Calculated properties

Calculations on In8SeS4Te3 in No. 35 with PBEsol yield a formation energy per atom of -0.34 eV/atom.
With SevenNet-0 (machine-learned potential), we obtain for Co3NiCu in No. 160 a formation energy per atom of 0.05 eV/atom.
Calculations on GeZrO4 in No. 65 with PBE yield a formation energy per atom of -2.44 eV/atom.
Calculations on TiMo3S8 in P-6m2 with PBE (remark: doubtful: it includes the strain energy of another functional's geometry) yield a formation energy per atom of -0.98 eV/atom.
Calculations on Y2Ge2Te5 in No. 156 (P3m1 chemical order, 36% hetero-pairs) with PET-MAD-S 1.6 (machine-learned potential) (remark: doubtful: it includes the strain energy of another functional's geometry) yield a formation energy per atom of -0.88 eV/atom.
With PBE, we obtain for ZrGeSi2O8 in Pm a formation energy per atom of -2.44 eV/atom.
With optB88-vdW, we obtain for MoPb2 in No. 180 a formation energy per atom of 0.71 eV/atom.
Calculations on ordered In0.6Ga0.4P in No. 160 with PBEsol yield a formation energy per atom of -0.25 eV/atom.
Calculations on SnSSe in Cm (Cm order with 50% unlike pairs) with SevenNet-l3i5+D3(BJ) (machine-learned potential) yield a formation energy per atom of -0.45 eV/atom.
Calculations on K2Fe2Ge2O7 in No. 8 with PBE+U yield a formation energy per atom of -1.95 eV/atom.
With PBEsol, we obtain for CoPt3Ni2Si3 in No. 156 a formation energy per atom of -0.38 eV/atom.
With PBE, we obtain for GeSiCSn in No. 156 a formation energy per atom of 0.39 eV/atom.
With RPBE, we obtain for LiInBiCl in No. 187 (remark: doubtful: it includes the strain energy of another functional's geometry) a formation energy per atom of -0.35 eV/atom.
With SCAN, we obtain for KFe2As2 in I4/mmm (remark: doubtful: it includes the strain energy of another functional's geometry) a formation energy per atom of -0.28 eV/atom.
Calculations on TiTaGeSi3 in No. 21 with PBEsol yield a formation energy per atom of -0.56 eV/atom.
With PBE+D3, we obtain for Ag2BiPO6 in No. 146 (remark: doubtful: it includes the strain energy of another functional's geometry) a formation energy per atom of -0.88 eV/atom.
Calculations on CdZn3Se2Te2 in No. 115 with r2SCAN (remark: doubtful: it includes the strain energy of another functional's geometry) yield a formation energy per atom of -0.66 eV/atom.
Calculations on ordered Ta1.5Nb1.5Pb in No. 155 with PBE yield a formation energy per atom of 0.24 eV/atom.
Calculations on MoMnB8 in No. 10 with PET-OMat-S (machine-learned potential) yield a formation energy per atom of -0.18 eV/atom.
Calculations on HfPtS2Se2 in No. 44 with PBEsol yield a formation energy per atom of -0.90 eV/atom.
With PBE, we obtain for LiLaMo2O8 in No. 82 (remark: doubtful: it includes the strain energy of another functional's geometry) a formation energy per atom of -2.41 eV/atom.
With PBEsol, we obtain for VFeSb in No. 216 a formation energy per atom of -0.16 eV/atom.
Calculations on PbHg2ZnTe4 in No. 39 with MACE-MPA-0 (machine-learned potential) yield a formation energy per atom of -0.24 eV/atom.
With rev-vdW-DF2, we obtain for ordered Sn0.5Ge0.5N in No. 187 a formation energy per atom of 0.64 eV/atom.